First-principles data

We ran PET-MAD-S 1.6 (machine-learned potential) on AlGa3PAs3 in Pmm2, No. 25 and found that its ΔE_f is -0.5 eV/atom. We ran LDA on BiInRb2Cl6 in Fm-3m, No. 225 and found that its ΔE_f is -1.6 eV/atom. We ran SevenNet-0 (machine-learned potential) on Ir5Al7 in P3m1 and found that its ΔE_f is -0.6 eV/atom. We ran AM05 on Ni3AgCu4In4 in P3m1 (remark: doubtful: it includes the strain energy of another functional's geometry) and found that its ΔE_f is 0.1 eV/atom. When SnCdK2Cl6 in R3, No. 146 is calculated with r2SCAN, the ΔE_f is -1.6 eV/atom. We ran r2SCAN-L on Rh3Zn2Sb in P-3m1 and found that its ΔE_f is -0.4 eV/atom. We ran LDA on AuCuCs2Cl2Br4 in I4/mmm, No. 139 (remark: doubtful: it includes the strain energy of another functional's geometry) and found that its ΔE_f is -1.2 eV/atom. We ran PBEsol on RuTa in P4/nmm, No. 129 and found that its ΔE_f is -0.1 eV/atom. When W2RuCo2Si4 in P3m1 is calculated with r2SCAN, the ΔE_f is -0.2 eV/atom. We ran LDA on diphosphorus trioxide in R3m, No. 160 (remark: doubtful: it relaxed to a cell whose proportions differ from the given one's by over 8%) and found that its ΔE_f is -1.7 eV/atom. Experiment gives P4O6 (P21/m) a formation enthalpy of -1640.1 kJ/mol (derived using P4O10 formation enthalpy of -2983.1 kJ/mol). When HfZrGeSe6 in P3m1 is calculated with PET-OMat-S (machine-learned potential), the ΔE_f is -0.6 eV/atom. We ran r2SCAN on C2H4N2Te2 in P21/c, No. 14 (remark: doubtful: it includes the strain energy of another functional's geometry) and found that its ΔE_f is 0.2 eV/atom. When TiTl2BeTe4 in Fmm2, No. 42 is calculated with PET-OMat-S (machine-learned potential), the ΔE_f is -0.4 eV/atom. We ran PET-MAD-S 1.6 (machine-learned potential) on PdFr2F5 in P4/mmm, No. 123 and found that its ΔE_f is -2.4 eV/atom. When Nb6C5N in P-31m, No. 162 is calculated with PET-OMAD-S (machine-learned potential), the ΔE_f is -0.7 eV/atom. We ran AM05 on MnInCu2Se4 in I-42m, No. 121 (remark: doubtful: it includes the strain energy of another functional's geometry) and found that its ΔE_f is -0.3 eV/atom. When NiCuSr2O3Se in P4/nmm, No. 129 is calculated with SOGGA, the ΔE_f is -1.6 eV/atom. When GaIr3Mg2 in R-3m, No. 166 is calculated with PBEsol, the ΔE_f is -0.3 eV/atom. When AgPdAu2 in Fm-3m, No. 225 is calculated with PET-OMat-S (machine-learned potential), the ΔE_f is -0.1 eV/atom. We ran MACE-MPA-0 (machine-learned potential) on Ni7Nb in Fm-3m, No. 225 and found that its ΔE_f is -0.1 eV/atom. We ran r2SCAN on strontium nickelate in P63mc, No. 186 and found that its ΔE_f is -2.0 eV/atom. We ran MS0 on Ca6MoW3O18 in R3 (remark: doubtful: it includes the strain energy of another functional's geometry) and found that its ΔE_f is -2.8 eV/atom. We ran r2SCAN on Ga2Ir3Sr in P6/mmm, No. 191 and found that its ΔE_f is -0.6 eV/atom. When Zn2CdMgO4 in Pmm2, No. 25 is calculated with HSE06, the ΔE_f is -1.7 eV/atom.